DFT results

Crystal & Space group & Case & Method & Average Al 2p3/2 core-electron binding energy (CEBE) in the core-hole approach [eV] & Span of 2p3/2 XPS binding energies over all aluminum sites [eV] \\
\hline
TmPt4Al & I4/mmm & element: Al & r2SCAN, with a core hole & 73.03 & 0.00 \\